Calculated properties

CaRhAl₁₁ in C2/m | r2SCAN | resistivity times mean free path along worst axis: 18.8 ×10⁻¹⁶ Ω m²
Pr3Si2S8Br in C2/c | r2SCAN | distance to the next valence band: 0.00 eV
MoFeGaC in P3̄m1 | r2SCAN | field gradient Vzz (Mo): 2.33 ×10²¹ V/m² | field gradient's asymmetry (Mo): 0.13 | quadrupole coupling size (Mo): 1.24 MHz | highest NQR line (Mo): 0.371 MHz | field gradient Vzz (Fe): -3.42 ×10²¹ V/m² | field gradient's asymmetry (Fe): 0.01
CuInO₃ in R3m | r2SCAN | reflectance (450 nm): 29 % | reflectance (550 nm): 28 % | reflectance (633 nm): 25 % | reflectance (650 nm): 26 %
La2Zr2O7 in C2/m | r2SCAN | quadrupole coupling size (Zr): 9.39 MHz | highest NQR line (Zr): 2.65 MHz
Fe₃Am(BO₃)₄ in C2 | r²SCAN+U | volume: 10.2 Å³/atom
C₁₅H₂₂N₂ in P2₁ | r²SCAN+rVV10 | energy above hull: 140 meV/atom | cohesive energy: 4.60 eV/atom | density: 1.17 g/cm³
C₁₆H₂₆B₂N₂O₈ in P1 | r²SCAN+rVV10 shifted to the HSE06 gap | refractive index at long wavelengths: 1.65 | electronic permittivity: 2.74 | refractive index at 589 nm: 1.68 | birefringence at long wavelengths: 0.174 | birefringence at 589 nm: 0.195 | Abbe number: 36
ScFeBC in P4/nmm | r2SCAN (remark: metallic, and in good metals electrons carry most of the heat) | bulk over shear modulus: 1.58 | longitudinal sound speed: 8.04 km/s | transverse sound speed: 4.71 km/s | mean sound speed: 5.22 km/s | Debye temperature: 701 K | minimum lattice thermal conductivity: 2.0 W/(m K)
KCeCdCl6 in P-31c | r²SCAN+U | nearest neighbours (Cd–Cl): 2.65 Å | nearest neighbours (Ce–Cl): 2.78 Å | nearest neighbours (K–Cl): 3.16 Å
La₂Pt₃AuSb₄ in P4̄m2 | r2SCAN | electrons per atom (filled shells, Au 5d): 9.6 | band centre from the Fermi level (filled shells, Au 5d): -5.38 eV | electrons per atom (filled shells, Sb 5s): 1.6 | band centre from the Fermi level (filled shells, Sb 5s): -10.17 eV | electrons per atom (filled shells, Sb 5p): 3.4 | band centre from the Fermi level (filled shells, Sb 5p): -4.14 eV
NiPtCuIn in F4̄3m | r2SCAN | absorption of a small sphere in water (400 to 700 nm): 23 μm²/μm³ | absorption of a small sphere in water (700 to 1350 nm): 6.3 μm²/μm³
HfNi₅P₂ in Immm | r2SCAN | unscreened plasma energy of free electrons: 3.34 eV | least unscreened plasma energy over polarisations: 3.11 eV | lowest plasmon: 19.56 eV | plasmonic quality −ε1/ε2 at 633 nm: 0.09 | sunlight absorbed by an opaque piece: 45 % | daylight through a 10 nm film: 31 %
Ti₄VN in Cmc2₁ | r2SCAN | states at the Fermi level per eV per atom of its element (Ti 3d): 0.76 | states at the Fermi level per eV per atom of its element (V 3d): 0.81 | states at the Fermi level per eV per atom of its element (N 2p): 0.042
Ag₃SbCl₈ in C222 | r²SCAN+rVV10 shifted to the HSE06 gap | refractive index at 589 nm (along a): 1.80 | refractive index at 589 nm (along b): 2.11 | refractive index at 589 nm (along c): 1.70
C₆H₁₂CaO₁₂Zn in C2/c | r²SCAN+rVV10 | field gradient Vzz (Ca): -1.89 ×10²¹ V/m² | field gradient's asymmetry (Ca): 0.39 | quadrupole coupling size (Ca): 1.87 MHz | highest NQR line (Ca): 0.394 MHz | field gradient Vzz (Zn): -2.57 ×10²¹ V/m² | field gradient's asymmetry (Zn): 0.16